Simulation summary

With the free ion's multiplets, we obtain for SmMgZn2 (Fm-3m, #225) an effective magnetic moment of the free f ion at 300 K of 1.6 Bohr magnetons. With the free ion's multiplets, we obtain for EuBiO4 (P2/c) an effective magnetic moment of the free f ion at 300 K of 3.1 Bohr magnetons. Calculations on SmBiTe (P4/nmm) with the free ion's multiplets yield an effective magnetic moment of the free f ion at 300 K of 1.6 Bohr magnetons. Calculations on Eu2SiO4 (C2/m) with the free ion's multiplets yield an effective magnetic moment of the free f ion at 300 K of 7.9 Bohr magnetons.